DFT results

Within r2SCAN+rVV10, interstitial C in Mg2ZnTe3 (space group Cc) is found to have a C binding energy (one added atom) of -5.07 eV, a lattice volume expansion due to a single carbon interstitial of 7.5 Å^3 and a change in the cell's net magnetic moment due to a single carbon interstitial of 0.00 μ_B.

Within DFT-r2SCAN, interstitial C in MnFe2Sn3 (space group Cmmm) is found to have a C binding energy (one added atom) of -3.17 eV, a lattice volume expansion due to a single carbon interstitial of 23.3 Å^3 and a change in the cell's net magnetic moment due to a single carbon interstitial of 0.32 μ_B.

Within DFT-r2SCAN, interstitial C in Co (space group Fm-3m) is found to have a C binding energy (one added atom) of -1.75 eV, a lattice volume expansion due to a single carbon interstitial of 4.0 Å^3 and a change in the cell's net magnetic moment due to a single carbon interstitial of -2.34 μ_B.

Within DFT-r2SCAN, a native C interstitial in Ta4Nb2C5 (space group C2/m) is found to have a C binding energy (one added atom) of 0.12 eV, a lattice volume expansion due to a single carbon interstitial of 1.7 Å^3 and a change in the cell's net magnetic moment due to a single carbon interstitial of 0.00 μ_B.

Interstitial C in Sc5Ni4Si6 (space group Immm) was studied in DFT-r2SCAN, where its C binding energy (one added atom) equals -1.40 eV, its lattice volume expansion due to a single carbon interstitial equals 4.6 Å^3 and its change in the cell's net magnetic moment due to a single carbon interstitial equals 0.00 μ_B.

Interstitial C in CoNi2 (space group Immm) was studied in DFT-r2SCAN, where its C binding energy (one added atom) equals -1.24 eV, its lattice volume expansion due to a single carbon interstitial equals 7.1 Å^3 and its change in the cell's net magnetic moment due to a single carbon interstitial equals -1.76 μ_B.

Interstitial C in Pd3Te4 (space group C2/m) was studied in DFT-r2SCAN, where its C binding energy (one added atom) equals -4.04 eV, its lattice volume expansion due to a single carbon interstitial equals 20.2 Å^3 and its change in the cell's net magnetic moment due to a single carbon interstitial equals 0.00 μ_B.

Within DFT-r2SCAN, interstitial C in η-Ta2N3 is found to have a C binding energy (one added atom) of -3.08 eV, a lattice volume expansion due to a single carbon interstitial of 11.2 Å^3 and a change in the cell's net magnetic moment due to a single carbon interstitial of 0.00 μ_B.

Interstitial C in Pd7B3 (space group P6_3mc) was studied in DFT-r2SCAN, where its C binding energy (one added atom) equals -2.56 eV, its lattice volume expansion due to a single carbon interstitial equals 10.2 Å^3 and its change in the cell's net magnetic moment due to a single carbon interstitial equals 0.00 μ_B.

Within DFT-r2SCAN, interstitial C in MoNi2Rh (space group Pmm2) is found to have a C binding energy (one added atom) of -0.99 eV, a lattice volume expansion due to a single carbon interstitial of 8.1 Å^3 and a change in the cell's net magnetic moment due to a single carbon interstitial of 0.00 μ_B.

Interstitial C in ZrTi4N6 (space group Cmcm) was studied in DFT-r2SCAN, where its C binding energy (one added atom) equals -3.90 eV, its lattice volume expansion due to a single carbon interstitial equals 10.5 Å^3 and its change in the cell's net magnetic moment due to a single carbon interstitial equals 0.00 μ_B.

Within DFT-r2SCAN, interstitial C in SrGa4O7 (space group C2/c) is found to have a C binding energy (one added atom) of -3.72 eV, a lattice volume expansion due to a single carbon interstitial of 10.4 Å^3 and a change in the cell's net magnetic moment due to a single carbon interstitial of 0.00 μ_B.

Within DFT-r2SCAN, interstitial C in Ni2GeSi (space group P2_1/m) (remark: with the framework broken) is found to have a C binding energy (one added atom) of -3.18 eV.

Interstitial C in Zr5N6 (space group C2/m) was studied in DFT-r2SCAN, where its C binding energy (one added atom) equals -3.70 eV, its lattice volume expansion due to a single carbon interstitial equals 13.7 Å^3 and its change in the cell's net magnetic moment due to a single carbon interstitial equals 0.00 μ_B.

Interstitial C in MnP-type NiSi (space group Pnma) was studied in DFT-r2SCAN, where its C binding energy (one added atom) equals -3.13 eV, its lattice volume expansion due to a single carbon interstitial equals 10.2 Å^3 and its change in the cell's net magnetic moment due to a single carbon interstitial equals 0.00 μ_B.

Within r2SCAN+rVV10, interstitial C in Cd3BeSe4 (space group P-43m) is found to have a C binding energy (one added atom) of -4.83 eV, a lattice volume expansion due to a single carbon interstitial of 17.6 Å^3 and a change in the cell's net magnetic moment due to a single carbon interstitial of 2 μ_B.